| Formula | Symmetry | System | Method | Remark | Result |
|---|---|---|---|---|---|
| Ba1 Ga1 Ge1 Pt1 Sn1 | Aem2 | superlattice with 1/1 periodicity | r2SCAN+SOC | - | density of states within about 0.4 eV of the Fermi level 0.343 states/eV per atom |
| Sc4Hf2TlIn | P4/mmm | 1 + 1 superlattice | DFT (LDA) | - | density of states within about 0.4 eV of the Fermi level 1.039 states/eV per atom |
| Co2 Hf1 Mn2 Zn1 | Imm2 | superlattice with 1/1 periodicity | DFT (PBEsol) | not the ground state | density of states within about 0.4 eV of the Fermi level 1.068 states/eV per atom; spin polarisation near the Fermi level 8.22 %; shear modulus (Hill average) 83.07 GPa; Young's modulus (Hill average) 218.3 GPa; highest zone-centre vibration of the computed cell 361.3 cm⁻¹; largest spin moment on one atom 1.109 μB |
| LiPdAu | Imma | 1 + 1 superlattice | BLYP | - | density of states within about 0.4 eV of the Fermi level 0.347 states/eV per atom |